1. scandium gallium antimonide (Sc$_{6}$Ga$_{5}$Sb) [Cmmm]: r²SCAN formation energy from the elements -0.63 eV/atom
2. Cu$_{2}$LaGeSi [I4mm]: r²SCAN bulk elastic modulus 107 GPa
3. MnLi$_{3}$SbO$_{6}$ [C2]: r²SCAN+U first-neighbor distance r(Mn–O) 1.90 Å, first-neighbor distance r(Sb–O) 1.97 Å, first-neighbor distance r(Li–O) 2.03 Å
4. La$_{3}$RuPt$_{2}$Sn$_{3}$ intermetallic [P$\bar{6}$2m]: r²SCAN ε$_{1}$ at 633 nm 2.9, ε$_{2}$ at 633 nm 19
5. SrLaGa$_{4}$ intermetallic [Immm]: r²SCAN resistivity–mean free path product along the worst axis 58.2 ×10⁻¹⁶ Ω m²
6. AcNBr [C2/m]: r²SCAN+rVV10 average Bader charge of Ac 2.01 e, average Bader charge of N -1.27 e, average Bader charge of Br -0.75 e
7. In$_{2}$EuSe$_{2}$S$_{2}$ [Cccm]: r²SCAN+rVV10 shifted to the HSE06 gap calculated absorption onset energy minus bandgap 0.05 eV, photon energy at which the direct absorption coefficient reaches 10 μm⁻¹ 2.02 eV, direct optical absorption coefficient α at λ = 589 nm 11 per μm, ideal solar cell efficiency η (thickness L = 0.5 μm, direct absorption) 26.2 %
8. Sr8BiSb3I4 [R-3m]: r²SCAN+rVV10 formation energy from the elements -1.55 eV/atom